First-principles data

We ran HSE12s+SOC on MgPtPdGe (Pmmm) and found that its density of states within about 0.2 eV of the Fermi energy is 0.335 states/eV per atom and its mean Fermi velocity ⟨v_F⟩ is 8.386 10⁵ m/s.

When HfZnS2O (Cc) is calculated with GGA-PBEsol, the transverse sound velocity v_t of the polycrystalline aggregate is 2.712 km s⁻¹ and the Debye temperature from elastic constants is 351.1 K.